First-principles data

## gaseous Hf(C7H14NO)4 (C7H14NO has SMILES CC(C)N=C([O-])C(C)C), from the crystal with space group P-1, 4 formula units per primitive cell, hypothetical packing copied from the Zr analogue
rev-vdW-DF2 results
magnitude of the molecular dipole: 0.27 D
mean r(Hf–O): 2.204 Å
mean r(Hf–N): 2.271 Å